compound & space group & system & experiment & theory & remark & result \\
\hline
monoclinic Nb$_4$MoSi$_3$ & C2/c & Cr substitutional on Mo, 1 in 4 & - & r²SCAN & - & lattice constant a 11.14 Å; cell parameter along the b axis 9.955 Å; c-axis length 4.993 Å; ⟨d$_{NN}$⟩ (dopant site, 6-fold coordination) 2.501 Å; relative change in mean atomic volume -0.915 % \\
orthorhombic ordered Rb$_{0.5}$K$_{0.5}$PtO$_2$ & Amm2 & - & - & r²SCAN & - & lattice constant a 6.070 Å; cell parameter along the b axis 4.642 Å; c-axis length 11.78 Å; theoretical density 5.789 g/cm3; average distance from each atom to its closest neighbor 2.167 Å; separation of the closest pair of atoms 1.962 Å \\
rhombohedral LiScPb$_2$O$_6$ & R3 & In substitutional on Pb (site 1 of 2), 7.14% In & - & r²SCAN & - & lattice constant a 5.455 Å; c-axis length 14.59 Å; ⟨d$_{NN}$⟩ (dopant site, 6-fold coordination) 2.183 Å; relative change in mean atomic volume -0.174 % \\
orthorhombic Rb$_2$CoS$_2$ & Ibam & Sr substitutional on Rb, 1 in 12 & - & HSE06 & not the ground state & lattice constant a 6.941 Å; cell parameter along the b axis 13.10 Å; c-axis length 6.253 Å; ⟨d$_{NN}$⟩ (dopant site, 10-fold coordination) 3.369 Å; relative change in mean atomic volume -2.532 % \\
tetragonal La$_2$TaIr$_3$Si$_4$ & P$\bar{4}$m2 & - & - & r²SCAN & - & lattice constant a 4.177 Å; c-axis length 10.49 Å \\
monoclinic MgCu$_2$SiSTe$_3$ & Cm & - & - & PBEsol & - & lattice constant a 8.390 Å; cell parameter along the b axis 8.374 Å; c-axis length 6.939 Å; theoretical density 5.000 g/cm3; average distance from each atom to its closest neighbor 2.376 Å; conventional unit-cell parameter β 125.9 degrees \\
GeSi4C2 & Cm & - & - & r²SCAN & - & lattice constant a 5.857 Å; cell parameter along the b axis 3.381 Å; c-axis length 20.41 Å \\
hexagonal Mg$_3$BN$_3$ & P6$_3$/m & - & Mg3BN3 (tetragonal, high-pressure phase): density 2.8 g/cm³ (calculated from lattice parameters) & HSE06 & - & lattice constant a 6.020 Å; c-axis length 4.470 Å; theoretical density 2.977 g/cm3; average distance from each atom to its closest neighbor 1.733 Å; separation of the closest pair of atoms 1.496 Å \\